First-principles data

According to rVV10, VN2S6 (space group R3) (+2.25% biaxial strain in the (0001) plane, other dimensions held) (remark: without LO-TO splitting) has an ω$_{max}$(Γ) of 675 1/cm.

According to r2SCAN, BeCd$_{3}$Te$_{4}$ (space group Cm) has a static ε$_{r}$ of 10.6.